Simulation summary

crystal; symmetry; system; method; remark; result
CaGa3Al; No. 107; -; DFT (PBEsol); -; density of states within about 0.2 eV of the Fermi level 0.190 states/eV per atom
Li5Ni; No. 189; in the unit cell of Li5Pd; r2SCAN meta-GGA; -; density of states within about 0.2 eV of the Fermi level 0.367 states/eV per atom
RhTi3; No. 221; -; r2SCAN meta-GGA; -; "density of states within about 0.2 eV of the Fermi level 1.544 states/eV per atom; mean Fermi velocity 2.571 10⁵ m/s"
ScHfRhZn; No. 99; -; optB88-vdW; doubtful; "density of states within about 0.2 eV of the Fermi level 0.866 states/eV per atom; mean Fermi velocity 2.885 10⁵ m/s"
Zr5In3; No. 65; -; HSE06 hybrid DFT; -; density of states within about 0.2 eV of the Fermi level 0.614 states/eV per atom
La2PtAu; No. 160; -; DFT (PBEsol); -; "density of states within about 0.2 eV of the Fermi level 0.582 states/eV per atom; mean Fermi velocity 3.649 10⁵ m/s; shear modulus (Hill average) 20.15 GPa; Young's modulus (Hill average) 55.19 GPa; elastic constant C11 88.90 GPa; elastic constant C12 59.16 GPa"
YRhCoP2; No. 119; -; MS-PBEl; not the ground state; "density of states within about 0.2 eV of the Fermi level 0.339 states/eV per atom; spin polarisation near the Fermi level 12.79 %; largest spin moment on one atom 1.124 μB"
β-molybdenum monoboride; No. 63; +2.4% biaxial strain parallel to (100); r2SCAN meta-GGA; -; "density of states within about 0.2 eV of the Fermi level 0.447 states/eV per atom; mean Fermi velocity 6.000 10⁵ m/s; energy relative to the unstrained cell 22.61 meV/atom; mean in-plane stress, positive in tension 14.17 GPa"
ordered GaAs0.5Sb0.5; No. 166; in the unit cell of Al2AsSb; r2SCAN meta-GGA; -; "density of states within about 0.2 eV of the Fermi level 0.423 states/eV per atom; mean Fermi velocity 9.940 10⁵ m/s"
Hf2PdPt3; No. 99; in the unit cell of Hf2PdAu3; DFT-LDA; -; density of states within about 0.2 eV of the Fermi level 0.562 states/eV per atom
SrAg4Sb2; No. 166; uniaxial strain ∥ [11-20]: +1%; r2SCAN meta-GGA; -; "density of states within about 0.2 eV of the Fermi level 0.123 states/eV per atom; energy relative to the unstrained cell 0.197 meV/atom; uniaxial stress, positive in tension 0.356 GPa"
MgHf3N; No. 221; -; DFT (PBEsol); -; "density of states within about 0.2 eV of the Fermi level 0.502 states/eV per atom; shear modulus (Hill average) 76.10 GPa; Young's modulus (Hill average) 195.1 GPa; elastic constant C11 255.0 GPa; elastic constant C12 96.47 GPa; elastic constant C44 74.07 GPa"
BaCaMg2; P4/mmm; -; DFT (PBEsol); -; "density of states within about 0.2 eV of the Fermi level 0.908 states/eV per atom; mean Fermi velocity 3.835 10⁵ m/s"
HfTi2ZrN4; No. 156; -; revTPSS; -; density of states within about 0.2 eV of the Fermi level 0.341 states/eV per atom
Ga2AlN2As; No. 44; -; DFT (PBEsol); -; "density of states within about 0.2 eV of the Fermi level 0.069 states/eV per atom; shear modulus (Hill average) 70.16 GPa; Young's modulus (Hill average) 177.9 GPa; Poisson's ratio (Hill average) 0.268; Vickers hardness (empirical estimate) 10.60 GPa; longitudinal speed of sound in a polycrystal 6.498 km/s"
RhCu5; No. 65; +1.8% [100]/[001] shear strain; DFT (PBEsol); -; "density of states within about 0.2 eV of the Fermi level 0.483 states/eV per atom; energy relative to the unstrained cell 1.107 meV/atom; shear stress 1.655 GPa"